DFT results

At the RPBE//r²SCAN+rVV10 level, the reaction WOCl4 → WOCl* + Cl* + Cl* + Cl* (in which further bonds part too) on clean W(110) (in-plane cell area 1.13 nm²) (remark: not checked against measurements; other bonds change too) shows a reaction energy (from the separated reactants to the adsorbed products, with the surface annealed) of -4.53 eV.
According to HSE06 on r²SCAN geometries, the 24 In atoms in a-InGaZnO₄ model prepared by cooling at 3 K/ps (sample 1, generated by quenching, no defect introduced) (remark: such values missed their lab check, which had only other elements; a learned potential made the glass) has a mean size of the quadrupole coupling C_Q of ¹¹⁵In (over all) of 217 MHz, a mean size of the quadrupole coupling C_Q of ¹¹⁵In (over the 11 bonded to 5 O) of 248 MHz and a mean size of the quadrupole coupling C_Q of ¹¹⁵In (over the 12 bonded to 6 O) of 189 MHz.
At the r²SCAN+rVV10 level, one W atom on free-standing pristine monolayer 1T-HfSe2 (where it lands, in a periodic sheet of 48 atoms) shows a highest filled level relative to the vacuum (on the atom's side) of -5.51 eV and a lowest empty level relative to the vacuum (on the atom's side) of -4.56 eV.
According to DD-r²SCAN, F on O's site next to F on O's site in cubic Y2O3 in Ia-3 (in its lowest form at each charge) (remark: the supercell may bias an open shell's anisotropy; not checked against measurements) has a lowest principal value of the elastic dipole (positive if it expands the crystal) (charge -1, Fermi level at the valence band top) of 8.0 eV, a middle principal value of the elastic dipole (positive if it expands the crystal) (charge -1, Fermi level at the valence band top) of 9.9 eV and a highest principal value of the elastic dipole (positive if it expands the crystal) (charge -1, Fermi level at the valence band top) of 11.1 eV.